Computed values

Within transition-state theory on ωB97M-V//r²SCAN+rVV10, the reaction Al(CH3)2* → AlCH3* + CH3* (decomposition of an adsorbed fragment; the group's CH3 moves to a surface In atom that is bonded to its site, and its Al atom bonds to a surface P atom that is two bonds from its site) at two bonded surface atoms (In-CH3 and P-Al(CH3)2) on InP (110) surface, otherwise clean (1.47 nm² cell) (remark: r2SCAN+rVV10 missed its lab check on barriers; the surface rearranged as it relaxed) is found to have a log₁₀ of the first-order rate constant for crossing the barrier from the start of the path, in s⁻¹, at 400 °C of 7.3, a log₁₀ of the first-order rate constant for crossing the barrier from the start of the path, in s⁻¹, at 550 °C of 8.3 and a log₁₀ of the first-order rate constant for crossing the barrier from the start of the path, in s⁻¹, at 700 °C of 9.0.
The etch step (*Ge)SiBr3 → *GeBr + SiBr2(g) (SiBr2 leaving) on slab of Ge(111) whose top-layer atoms are each capped with one H (1.25 nm² cell) was studied in transition-state theory on RPBE//r²SCAN+rVV10 (remark: r2SCAN+rVV10 missed its lab check on barriers; the products lie above the transition state; the saddle may be that of another motion; this method's largest rise lies between other states), where its log₁₀ k at 25 °C (barrier crossing, k in s⁻¹) equals -5.5, its log₁₀ k at 250 °C (barrier crossing, k in s⁻¹) equals 2.6 and its log₁₀ k at 600 °C (barrier crossing, k in s⁻¹) equals 7.0.
Within transition-state theory on HSE06-D3(BJ)//r²SCAN+rVV10, the reaction O-H* + SnMe(NMe2)3 → O-SnMe(NMe2)2* + HNMe2 (first ligand exchange) on hydroxylated (111) surface of bixbyite-type In2O3, bearing 3.4 bridging OH groups per square nanometre (1.78 nm² cell) (remark: r2SCAN+rVV10 missed its lab check on barriers; a barrierless path may exist; the products lie above the transition state; the saddle may be that of another motion) is found to have a log k (base 10, s⁻¹) relative to an intermediate as the starting state, T = 100 °C of 11.1, a log k (base 10, s⁻¹) relative to an intermediate as the starting state, T = 200 °C of 11.5, a log k (base 10, s⁻¹) relative to an intermediate as the starting state, T = 300 °C of 11.7 and a log k (base 10, s⁻¹) relative to an intermediate as the starting state, T = 400 °C of 11.9.
Within transition-state theory on rev-vdW-DF2//r²SCAN+rVV10, the reaction Al(CH3)3(g) → Al(CH3)2* + CH3* (dissociative adsorption; Al(CH3)2 goes to the Ga atom and CH3 to the As atom) at two top atoms that face each other across a trough (bare Ga and bare As) on clean GaAs(110) (1.35 nm² cell) (remark: r2SCAN+rVV10 missed its lab check on barriers) is found to have a log10 k (s⁻¹) for barrier crossing from the adsorbed state, 400 °C of -1.5, a log10 k (s⁻¹) for barrier crossing from the adsorbed state, 550 °C of 1.2 and a log10 k (s⁻¹) for barrier crossing from the adsorbed state, 700 °C of 3.1.
The reaction O-H* + Si3H8 → O-SiH2(SiH3)* + SiH4 (first ligand exchange) on hydroxylated monoclinic HfO2(-111), with 2.3 terminal OH and 2.3 bridging OH per nm² (1.31 nm² cell) was studied in transition-state theory on r²SCAN+rVV10 (remark: this method missed its lab check on barriers), where its log10 k for the surface reaction of the adsorbed reactant (k in s⁻¹, 300 °C) equals 5.0 and its log10 k for the surface reaction of the adsorbed reactant (k in s⁻¹, 400 °C) equals 6.1.
The reaction SnH3* + H* → SnH2* + H2(g) (elimination from an adsorbed fragment; the group's H leaves with the other site's H) at the two atoms of one dimer (Si-SnH3 and Si-H) on otherwise H-terminated Si(001)-(2×1) (2.36 nm² cell) was studied in transition-state theory on r²SCAN+rVV10 (remark: not checked against measurements), where its log₁₀ k at 400 °C (barrier crossing, k in s⁻¹) equals -1.1, its log₁₀ k at 600 °C (barrier crossing, k in s⁻¹) equals 2.4, its log₁₀ k at 800 °C (barrier crossing, k in s⁻¹) equals 4.7 and its log₁₀ k at 1000 °C (barrier crossing, k in s⁻¹) equals 6.2.
Within transition-state theory on HSE06-D3(BJ)//r²SCAN+rVV10 with a ωB97M-V cluster correction, the reaction Si-N-H* + Si2Cl6 → Si-N-Si(SiCl3)Cl2* + HCl (next cycle's ligand exchange; following N-H* + SiCl4 → N-SiCl3* + HCl and then N-SiCl3* + NH3 → N-SiCl2(NH2)* + HCl and then N-SiCl2(NH2)* + NH3 → N-SiCl(NH2)2* + HCl and then N-SiCl(NH2)2* + NH3 → N-Si(NH2)3* + HCl; the grafted Si is bonded to one NH of the surface; SiCl3 = trichlorosilyl) on β-Si3N4(0001) slab with 6.0 NH2 and 6.0 NH surface sites per nm² (1.50 nm² cell) (remark: r2SCAN+rVV10 missed its lab check on barriers; the products lie above the transition state) is found to have a log10 k for the surface reaction of the adsorbed reactant (k in s⁻¹, 100 °C) of 9.3, a log10 k for the surface reaction of the adsorbed reactant (k in s⁻¹, 200 °C) of 10.3, a log10 k for the surface reaction of the adsorbed reactant (k in s⁻¹, 300 °C) of 10.9 and a log10 k for the surface reaction of the adsorbed reactant (k in s⁻¹, 400 °C) of 11.3.
The reaction BH2* → BH* + H* (decomposition of an adsorbed fragment; the group's H moves to a surface C atom that is bonded to its site) at the two atoms of one dimer (C-BH2 and bare C) on diamond(001) (2×1), H-covered apart from the site (1.01 nm² cell) was studied in transition-state theory on rev-vdW-DF2//r²SCAN+rVV10 (remark: r2SCAN+rVV10 missed its lab check on barriers; the surface rearranged as it relaxed), where its log10 k (k in s⁻¹) at 700 °C equals 7.6, its log10 k (k in s⁻¹) at 900 °C equals 8.6 and its log10 k (k in s⁻¹) at 1100 °C equals 9.3.
The reaction O-GaMe2* + O → O-GaOMe* + Me (ligand's substitution by a radical; following O-H* + GaMe3 → O-GaMe2* + CH4; the grafted Ga is bonded to one O and one OH of the surface) on hydroxylated β-Ga2O3(010) with 5.8 terminal and 5.8 bridging OH/nm² (1.37 nm² cell) was studied in transition-state theory on RPBE//r²SCAN+rVV10 (remark: not checked against measurements; a lower path may exist), where its log10 k (s⁻¹) for barrier crossing from the adsorbed state, 300 °C equals 9.8 and its log10 k (s⁻¹) for barrier crossing from the adsorbed state, 400 °C equals 10.3.
Within transition-state theory on HSE06-D3(BJ)//r²SCAN+rVV10, the reaction Ga(C2H5)2* → GaC2H5* + H* + C2H4(g) (β-hydride elimination; the group's β H atom goes to a surface In atom that is bonded to its site) at two bonded surface atoms (In-H and As-Ga(C2H5)2) on InAs (110) surface, otherwise clean (1.57 nm² cell) (remark: not checked against measurements) is found to have a log10 k (k in s⁻¹) at 400 °C of -0.8, a log10 k (k in s⁻¹) at 550 °C of 1.7 and a log10 k (k in s⁻¹) at 700 °C of 3.4.
Within transition-state theory on rev-vdW-DF2//r²SCAN+rVV10, the etch step *RuF2 + *F → RuF3(g) (the Ru is an adatom, and takes F from the terrace) on RuAl(110) with 4.0 F per nm² on its terrace (1.00 nm² cell) (remark: not checked against measurements; a higher saddle may lie on the way; its electronic state is in doubt; r2SCAN+rVV10's magnetism here may be an artefact; the products lie above the transition state) is found to have a log10 k for crossing the barrier at 25 °C (k in s⁻¹) of -4.2, a log10 k for crossing the barrier at 250 °C (k in s⁻¹) of 3.1 and a log10 k for crossing the barrier at 600 °C (k in s⁻¹) of 7.1.
Within transition-state theory on HSE06-D3(BJ)//r²SCAN+rVV10, the reaction F* + H* → HF(g) (recombinative desorption) at facing atoms of two dimer rows (Ge-F and Sn-H) on clean Ge(001)-(2×1) apart from the reaction site (2.56 nm² cell) (remark: r2SCAN+rVV10 missed its lab check on barriers) is found to have a log10 k (k in s⁻¹) at 300 °C of 0.3, a log10 k (k in s⁻¹) at 400 °C of 2.3 and a log10 k (k in s⁻¹) at 500 °C of 3.7.
Within transition-state theory on rev-vdW-DF2//r²SCAN+rVV10, the ligand transfer F* + AlCl(CH3)2 → Cl* + AlF(CH3)2, which hands Cl to a top In atom (originally bonded to 6 F; already with 1 Cl in place of as many F) on InF3(01-12) (1.17 nm² cell) (remark: r2SCAN+rVV10 missed its lab check on barriers; a barrierless path may exist; a higher saddle may lie on the way; a lower path may exist; other bonds change too; the barrier may be largely the molecule's release from another site; the products lie above the transition state) is found to have a log10 k (k in s⁻¹) at 150 °C, starting from the adsorbed state of -2.1, a log10 k (k in s⁻¹) at 250 °C, starting from the adsorbed state of 0.7 and a log10 k (k in s⁻¹) at 350 °C, starting from the adsorbed state of 2.6.
Within transition-state theory on RPBE//r²SCAN+rVV10, the reaction C5H5* → C5H4* + H* (ligand's decomposition on a metal; following CpH → C5H5* + H) on pristine Pt(111) surface (1.07 nm² cell) (remark: its electronic state is in doubt) is found to have a log10 k (k in s⁻¹) at 100 °C of -2.3, a log10 k (k in s⁻¹) at 200 °C of 1.2, a log10 k (k in s⁻¹) at 300 °C of 3.5 and a log10 k (k in s⁻¹) at 400 °C of 5.1.
The etch step (*O)3Si(OH) + HF(g) + H2O(g) → (*O)2SiF(OH) + *OH + H2O(g) (HF breaking the Si-O back bond, with H2O as the proton's relay) on α-quartz SiO2(10-10) surface with 7.6 vicinal Si-OH groups per nm² (1.31 nm² cell) was studied in transition-state theory on rev-vdW-DF2//r²SCAN+rVV10 (remark: r2SCAN+rVV10 missed its lab check on barriers; a higher saddle may lie on the way), where its log₁₀ of the surface reaction rate constant k (s⁻¹) from the adsorbed state at 25 °C equals -20.8, its log₁₀ of the surface reaction rate constant k (s⁻¹) from the adsorbed state at 250 °C equals -6.7 and its log₁₀ of the surface reaction rate constant k (s⁻¹) from the adsorbed state at 600 °C equals 0.9.
The reaction O-H* + SiH3(NiPr2) → O-SiH3* + HNiPr2 (first ligand exchange) on Si0.5Ge0.5 (100) with each dimer carrying OH on its Si atom and H on its Ge atom, alternating from one side of the row to the other (1.22 nm² cell) was studied in transition-state theory on ωB97M-V//r²SCAN+rVV10 with a CCSD(T) cluster correction (remark: r2SCAN+rVV10 missed its lab check on barriers; one random arrangement of the alloy), where its log10 k (s⁻¹) for barrier crossing from the adsorbed state, 100 °C equals 5.6, its log10 k (s⁻¹) for barrier crossing from the adsorbed state, 200 °C equals 7.0, its log10 k (s⁻¹) for barrier crossing from the adsorbed state, 300 °C equals 7.8 and its log10 k (s⁻¹) for barrier crossing from the adsorbed state, 400 °C equals 8.5.